First-principles data

Formula  Space group  Case  Theory  Result
(NO)(PF6)  P213  -  BSE on r²SCAN  linear dichroism of the O K edge 0.00 Mb; depth of the O K edge's first peak under the conduction band by the Bethe-Salpeter equation 8.6 eV
Cs1 Cu1 O1  Cmcm  temperature: 300  derived from AMSET without the carriers' screening of phonons (r²SCAN's bands fitted to HSE06's, with spin-orbit coupling), and from the phonons' Boltzmann equation (r²SCAN+U)  peak figure of merit with holes at 600 K for the lattice scaled from 300 K 0.36
Al1 Cu1 Hg1 Se4 Zn1  I-4  -  HSE06 hybrid DFT  net magnetic moment 0.00 μB per atom
Al6 B7 N7 Se6 Si6  P3  -  r²SCAN+rVV10  formation energy -0.93 eV per atom